orthorhombic GeO (germanium monoxide) (P2₁2₁2₁, No. 19) was studied in r²SCAN, where its heat capacity per unit mass at constant volume and 298 K equals 0.465 J/g·K.
monoclinic F₅Na₂Ni (C2/c, No. 15) was studied in r2SCAN+U, where its heat capacity per unit mass at constant volume and 298 K equals 0.841 J/g·K.